PdPt2TeS4Se (No. 1)
functional: optB88-vdW
remark: doubtful: it includes the strain energy of another functional's geometry
energy of mixing from Pt3TeS4Se and Pd3TeS4Se in the R3 structure: 3.631 meV/atom